{"formula": "ferroelectric orthorhombic HfO2", "case": "Lu-for-Hf substitution (Lu(Hf)), net spin 2 μB at charge +1 and 1 μB at charge 0", "xc": "DD-r2SCAN", "remark": "the same atoms are lower as another defect; the host itself traps this carrier about as well", "ε(+1/0) − Ev [eV]": 0.84, "donor ionization energy (+1/0) [eV]": 6.03}
{"formula": "cubic GaAs", "case": "Cu–O complex (Cu(Ga)–O(As)), in its lowest form at each charge", "xc": "r2SCAN meta-GGA", "acceptor ionization energy (0/-1) [eV]": 0.14, "d(ET − EV)/dp, 0/-1 level [meV/GPa]": -3, "rate of change with pressure of EC − ET for the (0/-1) level [meV/GPa]": 114}
{"formula": "wurtzite BeO", "sg": "P63mc", "case": "Ga-for-Be substitution (Ga(Be))", "xc": "DD-RSH-CAM", "remark": "the host's gap may be too wide; this method missed its lab check", "ε(+1/-1) − Ev [eV]": 8.60, "Ec − ε(+1/-1) [eV]": 3.07, "ε(-1/-3) − Ev [eV]": 10.16, "Ec − ε(-1/-3) [eV]": 1.52}
{"formula": "Ni substitutional at the Mo site of freestanding single-layer 2H-MoSe2", "xc": "r2SCAN+rVV10+SOC", "remark": "such values missed their lab check", "ε(-1/-2) − Ev [eV]": 1.80, "Ec − ε(-1/-2) [eV]": -0.33, "vacuum-referenced (-1/-2) charge transition level [eV]": -3.68}
{"formula": "P on Se's site in free-standing monolayer 2H-WSe2", "xc": "r2SCAN+rVV10+SOC", "remark": "a carrier spreads over the cell; such values missed their lab check", "acceptor ionization energy (0/-1) [eV]": 0.25, "Ec − ε(0/-1) [eV]": 1.16, "vacuum-referenced (0/-1) charge transition level [eV]": -4.84}
{"formula": "tetragonal BaTiO3", "sg": "P4mm", "case": "Fe on Ti's site", "xc": "DD-RSH-CAM", "remark": "the perfect host is probably unstable at 0 K; less sure for a partly filled d or f shell; this method missed its lab check", "ε(-1/-2) − Ev [eV]": 3.31, "Ec − ε(-1/-2) [eV]": 1.04}
{"formula": "β-Si3N4", "sg": "P63/m", "case": "Sb on Si's site", "xc": "DD-RSH-CAM", "remark": "a charge may not be stable; this method missed its lab check", "ε(-1/-2) − Ev [eV]": 5.81, "Ec − ε(-1/-2) [eV]": 1.08, "ε(-2/-3) − Ev [eV]": 5.83, "Ec − ε(-2/-3) [eV]": 1.05}
{"formula": "O on S's site in free-standing monolayer GeS (puckered)", "xc": "rev-vdW-DF2", "remark": "an unsure charge correction; such values missed their lab check", "ε(-1/-2) − Ev [eV]": 2.03, "Ec − ε(-1/-2) [eV]": -0.37, "vacuum-referenced (-1/-2) charge transition level [eV]": -3.13}
{"formula": "wurtzite AlN", "sg": "P63mc", "case": "Sn on Al's site, net spin 0 μB at charge +1 and 1 μB at charge 0", "xc": "r2SCAN meta-GGA", "remark": "one charge is never the lowest (negative U); this method missed its lab check", "ε(+1/0) − Ev [eV]": 4.04, "donor ionization energy (+1/0) [eV]": 0.86}
{"formula": "Al3YN4", "sg": "Cm", "case": "Si-for-N substitution (Si(N)), an ordered alloy, on the 2a site with 4 Al neighbours at a mean 2.02 Å", "xc": "HSE06 hybrid DFT", "remark": "a lower state may be missing; an unsure finite-size correction; the host's gap may be too narrow; not checked against measurements", "ε(+5/+4) − Ev [eV]": 1.41, "Ec − ε(+5/+4) [eV]": 2.33}
{"formula": "single Mo interstitial in the interior of a freestanding, 2% biaxially tensile-strained 2H-MoS2 monolayer", "xc": "HSE06 hybrid DFT", "remark": "such values missed their lab check", "ε(+1/0) − Ev [eV]": 0.34, "donor ionization energy (+1/0) [eV]": 1.42, "vacuum-referenced (+1/0) charge transition level [eV]": -5.94, "acceptor ionization energy (0/-1) [eV]": 2.00, "Ec − ε(0/-1) [eV]": -0.25, "vacuum-referenced (0/-1) charge transition level [eV]": -4.28}
{"formula": "O interstitial in amorphous InGaZnO4", "case": "at a site where it rests at charge 0 as a peroxide ion, with O bonded to In at 2.15 Å, Ga at 2.20 Å, In at 2.30 Å, and O bonded to Ga at 1.95 Å, Zn at 2.13 Å", "xc": "r2SCAN meta-GGA", "remark": "a learned potential made the glass; not checked against measurements, and a related check on crystals missed; one site in one model; includes a lasting rearrangement of the glass", "ε(0/-2) − Ev [eV]": 0.68}